Computed values

- gallium(III) nitride, Sc-on-Ga substitution next to a Ca-on-Ga substitution, charge 0, spin 1/2, about C1 symmetry, nucleus: Sc with 4 N at 2.01 to 2.08 Å, part of the defect, 4.9 Å from the atom with the most spin: PBEsol on HSE06 geometries (remark: transition-metal guests' couplings missed their lab check) a_iso(⁴⁵Sc) -0.44 MHz, (A∥ − a_iso)/2 for the ⁴⁵Sc nucleus 0.09 MHz
- monoclinic zirconium oxide, Sc-on-Zr substitution next to a Ge-on-Zr substitution, charge 0, spin 1/2, about C1 symmetry, nucleus: Sc with 6 O at 2.05 to 2.28 Å, part of the defect, 2.85 Å from the atom with the most spin: PBEsol on HSE06 geometries (remark: transition-metal guests' couplings missed their lab check; a lower, rearranged state exists) a_iso(⁴⁵Sc) 1.37 MHz, (A∥ − a_iso)/2 for the ⁴⁵Sc nucleus 1.52 MHz